Calculated properties

Compound  Space group  Method  Remark  ΔEf [eV/atom]
NbNi4Al5  P4/mmm  optB86b-vdW  doubtful: it includes the strain energy of another functional's geometry  -0.6
LiCaBi  Pnma, orthorhombic  r2SCAN meta-GGA  -  -1.0
Ti5Se4  I4/m, tetragonal  r2SCAN meta-GGA  -  -1.2
TiRhPtZn  I-4m2  vdW-DF2  doubtful: it includes the strain energy of another functional's geometry  -0.7
Ag4Hg2Ge2TeS3Se4  P1, triclinic  vdW-DF-cx  doubtful: it includes the strain energy of another functional's geometry  -0.2
Cs3RbCd2Pb2  Pm, monoclinic  r2SCAN meta-GGA  -  -0.3
AsSe2  C2/m  r2SCAN meta-GGA  doubtful: it includes the strain energy of another functional's geometry  -0.1
Zr6O3N  R3, rhombohedral  r2SCAN meta-GGA  -  -2.2
Hf3Te2  I4/mmm, tetragonal  vdW-DF3-opt2  -  -0.6
Ge6As4SbP  Cm, monoclinic  PET-OMat-S+D3(BJ) (machine-learned potential)  -  0.0
Mn2FePt4Ni4  Immm, orthorhombic  r2SCAN meta-GGA  -  -0.3
Y2SiSe  I4_1/amd, tetragonal  r2SCAN meta-GGA  -  -1.5
VWGe4  P4/mmm, tetragonal  rev-vdW-DF2  doubtful: it includes the strain energy of another functional's geometry  0.0
TaCu2Al  P4/mmm, tetragonal  r2SCAN meta-GGA  -  -0.1
AgAlSTe  I2_12_12_1, orthorhombic  r2SCAN meta-GGA  -  -0.6
Ag12SiGeS2O16  I-4m2, tetragonal  MACE-MPA-0 (machine-learned potential)  -  -1.0